First-principles data

pair of neutral Ge atoms in vacuum, lowest-energy electronic state found
functional: scalar-relativistic r2SCAN
energy of the next electron configuration found above the lowest (0.25 Å apart): 0.96 eV
energy of the next electron configuration found above the lowest (0.45 Å apart): 0.40 eV
energy of the next electron configuration found above the lowest (0.5 Å apart): 0.10 eV
energy of the next electron configuration found above the lowest (0.6 Å apart): 0.93 eV
energy of the next electron configuration found above the lowest (1.6 Å apart): 0.88 eV
energy of the next electron configuration found above the lowest (1.8 Å apart): 0.06 eV

isolated neutral Co–Hg diatomic system, lowest-energy electronic state found
functional: scalar-relativistic r2SCAN
energy of the next electron configuration found above the lowest (0.35 Å apart): 0.06 eV
energy of the next electron configuration found above the lowest (0.4 Å apart): 0.34 eV
energy of the next electron configuration found above the lowest (1 Å apart): 0.39 eV
energy of the next electron configuration found above the lowest (1.1 Å apart): 0.14 eV
energy of the next electron configuration found above the lowest (1.2 Å apart): 0.09 eV
energy of the next electron configuration found above the lowest (1.3 Å apart): 0.09 eV

isolated neutral F–Sc diatomic system, lowest-energy electronic state found
functional: scalar-relativistic r2SCAN
energy of the next electron configuration found above the lowest (0.35 Å apart): 0.87 eV
energy of the next electron configuration found above the lowest (0.4 Å apart): 0.64 eV
energy of the next electron configuration found above the lowest (0.5 Å apart): 0.04 eV
energy of the next electron configuration found above the lowest (0.6 Å apart): 0.03 eV
energy of the next electron configuration found above the lowest (0.7 Å apart): 0.62 eV
energy of the next electron configuration found above the lowest (0.8 Å apart): 0.62 eV

isolated neutral V–Co diatomic system, lowest-energy electronic state found
functional: scalar-relativistic r2SCAN
energy of the next electron configuration found above the lowest (0.9 Å apart): 0.01 eV
energy of the next electron configuration found above the lowest (1 Å apart): 0.01 eV
energy of the next electron configuration found above the lowest (1.1 Å apart): 0.01 eV
energy of the next electron configuration found above the lowest (1.2 Å apart): 0.18 eV
energy of the next electron configuration found above the lowest (1.3 Å apart): 0.27 eV
energy of the next electron configuration found above the lowest (1.4 Å apart): 0.33 eV

isolated neutral Si–Sn diatomic system, lowest-energy electronic state found
functional: scalar-relativistic r2SCAN
energy of the next electron configuration found above the lowest (0.4 Å apart): 0.84 eV
energy of the next electron configuration found above the lowest (0.5 Å apart): 0.08 eV
energy of the next electron configuration found above the lowest (0.6 Å apart): 0.76 eV
energy of the next electron configuration found above the lowest (1.8 Å apart): 0.43 eV
energy of the next electron configuration found above the lowest (2 Å apart): 0.31 eV
energy of the next electron configuration found above the lowest (2.2 Å apart): 0.34 eV

an isolated pair of neutral Cr and Tl atoms, lowest electronic state found
functional: scalar-relativistic r2SCAN
energy of the next electron configuration found above the lowest (0.3 Å apart): 0.05 eV
energy of the next electron configuration found above the lowest (0.6 Å apart): 0.24 eV
energy of the next electron configuration found above the lowest (0.7 Å apart): 0.30 eV
energy of the next electron configuration found above the lowest (0.8 Å apart): 0.46 eV
energy of the next electron configuration found above the lowest (0.9 Å apart): 0.47 eV
energy of the next electron configuration found above the lowest (1 Å apart): 0.21 eV

an isolated pair of neutral Be and I atoms, lowest electronic state found
functional: scalar-relativistic r2SCAN
energy of the next electron configuration found above the lowest (0.8 Å apart): 0.74 eV

an isolated pair of neutral In and Sn atoms, lowest electronic state found
functional: scalar-relativistic r2SCAN
energy of the next electron configuration found above the lowest (0.8 Å apart): 0.21 eV
energy of the next electron configuration found above the lowest (0.9 Å apart): 0.94 eV
energy of the next electron configuration found above the lowest (1.2 Å apart): 0.09 eV
energy of the next electron configuration found above the lowest (1.3 Å apart): 0.75 eV
energy of the next electron configuration found above the lowest (2 Å apart): 0.35 eV
energy of the next electron configuration found above the lowest (2.2 Å apart): 0.20 eV

an isolated pair of neutral Fe and Te atoms, lowest electronic state found
functional: scalar-relativistic r2SCAN
energy of the next electron configuration found above the lowest (1.6 Å apart): 0.18 eV
energy of the next electron configuration found above the lowest (1.8 Å apart): 0.21 eV
energy of the next electron configuration found above the lowest (2 Å apart): 0.13 eV
energy of the next electron configuration found above the lowest (2.2 Å apart): 0.07 eV

isolated neutral Te–Xe diatomic system, lowest-energy electronic state found
functional: scalar-relativistic r2SCAN
energy of the next electron configuration found above the lowest (0.35 Å apart): 0.85 eV
energy of the next electron configuration found above the lowest (0.4 Å apart): 0.58 eV
energy of the next electron configuration found above the lowest (0.6 Å apart): 0.35 eV
energy of the next electron configuration found above the lowest (0.7 Å apart): 0.78 eV
energy of the next electron configuration found above the lowest (0.8 Å apart): 0.38 eV
energy of the next electron configuration found above the lowest (0.9 Å apart): 0.12 eV

isolated neutral Rb–Sn diatomic system, lowest-energy electronic state found
functional: scalar-relativistic r2SCAN
energy of the next electron configuration found above the lowest (2.4 Å apart): 0.29 eV
energy of the next electron configuration found above the lowest (2.6 Å apart): 0.73 eV

an isolated pair of neutral Ru and Cd atoms, lowest electronic state found
functional: scalar-relativistic r2SCAN
energy of the next electron configuration found above the lowest (1 Å apart): 0.59 eV
energy of the next electron configuration found above the lowest (1.1 Å apart): 0.33 eV
energy of the next electron configuration found above the lowest (1.2 Å apart): 0.04 eV
energy of the next electron configuration found above the lowest (1.3 Å apart): 0.37 eV
energy of the next electron configuration found above the lowest (1.4 Å apart): 0.61 eV
energy of the next electron configuration found above the lowest (1.5 Å apart): 0.59 eV

isolated neutral Ga–Hg diatomic system, lowest-energy electronic state found
functional: scalar-relativistic r2SCAN
energy of the next electron configuration found above the lowest (2.4 Å apart): 0.71 eV
energy of the next electron configuration found above the lowest (2.6 Å apart): 0.49 eV

an isolated pair of neutral V and Ni atoms, lowest electronic state found
functional: scalar-relativistic r2SCAN
energy of the next electron configuration found above the lowest (1.4 Å apart): 0.08 eV
energy of the next electron configuration found above the lowest (1.5 Å apart): 0.06 eV
energy of the next electron configuration found above the lowest (1.6 Å apart): 0.05 eV
energy of the next electron configuration found above the lowest (1.8 Å apart): 0.07 eV
energy of the next electron configuration found above the lowest (2 Å apart): 0.08 eV

isolated neutral Na–Ru diatomic system, lowest-energy electronic state found
functional: scalar-relativistic r2SCAN
energy of the next electron configuration found above the lowest (1.1 Å apart): 0.95 eV
energy of the next electron configuration found above the lowest (1.2 Å apart): 0.03 eV
energy of the next electron configuration found above the lowest (1.3 Å apart): 0.62 eV
energy of the next electron configuration found above the lowest (1.5 Å apart): 0.89 eV
energy of the next electron configuration found above the lowest (1.6 Å apart): 0.28 eV
energy of the next electron configuration found above the lowest (1.8 Å apart): 0.29 eV

isolated neutral K–Mo diatomic system, lowest-energy electronic state found
functional: scalar-relativistic r2SCAN
energy of the next electron configuration found above the lowest (2.8 Å apart): 0.59 eV
energy of the next electron configuration found above the lowest (3 Å apart): 0.54 eV